DFT results

According to r²SCAN, Hg2Nb2O7 (#15) has a shear modulus of 43 GPa and a modulus of elasticity in tension of 107 GPa.

At the r2SCAN+rVV10 level, RbRh4Ge3 (#123) shows an incompressibility of 56 GPa.

According to r²SCAN, Y2CoIn (#123) has a mean atomic volume of 23.1 Å³ per atom.

At the r²SCAN level, La5Ni2Si3 (#11) (remark: the magnetic order is undecided) shows a largest local moment of 0.11 μ_B, a μ_0M_s of 0.03 T and a magnitude of the spin polarisation P at the Fermi energy of 22 %.

According to GGA-PBEsol, vanadium hemicarbide (#164) has a magnetization M of 0.00 μB/atom.

At the r2SCAN+rVV10 level, Ta28HgTe4Se4 (P-42m) shows a mean atomic volume of 20.9 Å³ per atom.

At the r²SCAN level, Ta9N4 (#166) shows an E_form of -0.94 eV atom⁻¹.

According to GGA-PBEsol, the (011) surface of SrCaCu4 (Imm2) has a surface energy of 0.67 J/m².

According to HSE, Cu2SiSe3 (#9) has a calculated energy band gap of 1.42 eV.

At the r²SCAN level, Zr2MnGe2 (#127) (remark: the magnetic order is undecided) shows a largest local moment of 3.60 μ_B, a μ_0M_s of 0.36 T, a magnitude of the spin polarisation P at the Fermi energy of 42 % and a magnetic energy difference ΔE = E_other − E_FM (lowest-energy other order) of 2 meV per magnetic atom.

At the HSE level, TaNb2O4(PO4)2F (P21/c) shows a calculated energy band gap of 4.28 eV.

At the r²SCAN level, cubic double perovskite strontium aluminum tantalate shows an E_form of -3.37 eV atom⁻¹.

Measurements on BaO (Fm-3m) find a band gap of 4.2 eV (single crystal). Measurements on BaO (NaCl type, Fm-3m) find a smallest direct gap of 3.98 eV (single crystal, 2 K, direct gap at X point). At the HSE level, BaO (P63/mmc) shows a calculated smallest direct gap of 3.75 eV and a calculated SOC-corrected band gap of 3.70 eV.

According to r2SCAN+rVV10, cobalt phosphosulphide (#198) has a shear modulus of 142 GPa and a modulus of elasticity in tension of 331 GPa.

According to r2SCAN+rVV10, the (11-2) surface of SnGe9 (P2/c) has a surface energy of 1.21 J/m².

According to r²SCAN, CaHfGeO5 (#15) has a magnetization M of 0.00 μB/atom.

According to r2SCAN+rVV10, PaOI3 (20-3) (#12) has a surface energy of 0.14 J/m².

According to r²SCAN, Zn5OS4 (I-4) has an E_form of -1.05 eV atom⁻¹.

According to HSE, K6NaLiSi8 (P213) has a mean atomic volume of 30.4 Å³ per atom.

At the r²SCAN level, RbBe2Al7V2O18 (#166) shows a ρ of 3.45 g/cc, an energy above the convex hull of competing phases of 58 meV/atom and an energy of cohesion of 6.13 eV atom⁻¹.

At the r2SCAN+rVV10 level, anti-Ruddlesden-Popper Ca4Sb2O shows a ρ of 3.95 g/cc, an energy above the convex hull of competing phases of -74 meV/atom and an energy of cohesion of 4.35 eV atom⁻¹.

According to r²SCAN, Mg2Rh2PtBi (001) (#129) (remark: on (001), S nearest to Bi, H to Rh) has a DFT-r2SCAN reaction barrier for H2S dissociation starting from the free molecule and clean surface of 0.76 eV, a r2SCAN E_act for H2S_ads dissociation of 0.89 eV and a r2SCAN saddle-point energy for H2S dissociation of 0.76 eV.

At the HSE level, LaInSe (#129) shows a calculated energy band gap of 0.00 eV.

At the r²SCAN level, MnIrGa2 (#139) shows a shear modulus of 58 GPa and a modulus of elasticity in tension of 154 GPa.